Calculated properties

compound; space group; system; theory; remark; result
tetragonal Hf2WSi2 (100); P4/mbm; 6.6 Å slab; MS-PBEl; -; density of electronic states g(E) within roughly 0.2 eV on either side of the Fermi level 0.884 states/eV per atom
orthorhombic Y6PtZn5 (010); Cmmm; 22.3 Å slab; PBEsol; -; density of electronic states g(E) within roughly 0.2 eV on either side of the Fermi level 0.807 states/eV per atom
tetragonal Co2AlSi (110); P4/mmm; 3.8 Å slab; PBEsol; -; "density of electronic states g(E) within roughly 0.2 eV on either side of the Fermi level 0.905 states/eV per atom; spin polarization P close to the Fermi level -39.95 %; largest atomic spin magnetic moment 0.647 μB"
tetragonal PdCu4Zn5 (110); P4/mmm; 8.3 Å slab; HSE06; doubtful; density of electronic states g(E) within roughly 0.2 eV on either side of the Fermi level 0.358 states/eV per atom
Ca2Ni2Ge; -; (100) film, about 9 Å thick (on the ordered crystal's own axes), with Ba for the outermost Ca; r2SCAN-L; -; density of electronic states g(E) within roughly 0.2 eV on either side of the Fermi level 0.640 states/eV per atom
BaLa3; -; (11-20)-oriented film, ≈11 Å thick, Ba → Ca substitution at the outermost Ba sites; HSE12s; -; density of electronic states g(E) within roughly 0.2 eV on either side of the Fermi level 1.356 states/eV per atom
hexagonal CoAl6Ge2 (10-10); P-62m; 17.2 Å slab; HSE06; -; density of electronic states g(E) within roughly 0.2 eV on either side of the Fermi level 0.214 states/eV per atom
orthorhombic Mg5Pt6Al (001); Immm; 12.4 Å slab; r2SCAN+SOC; -; density of electronic states g(E) within roughly 0.2 eV on either side of the Fermi level 0.405 states/eV per atom